{"formula": "Mo2/H-Si(110), with one H on every top Si atom", "case": "most stable structure found, including reactions with the surface", "xc": "GGA-PBEsol", "remark": "the same calculation in r2SCAN+rVV10 missed its lab check; it reacts with the surface, and a lower structure may well be missing", "Eb/n relative to isolated adatoms (positive = attractive) [eV]": 0.08, "ΔE per atom relative to bulk metal [eV]": 2.36, "binding energy per atom relative to free atoms (positive = bound) [eV]": 4.76}
{"formula": "cluster of 5 Al atoms on the clean Ti termination of TiN(111)", "case": "lowest-energy structure found, unreacted with the surface", "xc": "GGA-PBEsol", "remark": "the same calculation in r2SCAN+rVV10 missed its lab check; includes a change of the slab's own moment; a larger cell may hold a lower, longer shape; the slab's magnetism may be an artefact", "Eb/n relative to isolated adatoms (positive = attractive) [eV]": 0.57, "ΔE per atom relative to bulk metal [eV]": -0.62, "binding energy per atom relative to free atoms (positive = bound) [eV]": 4.43, "energy required to break up into separate 3- and 2-atom clusters on the surface [eV]": 1.13}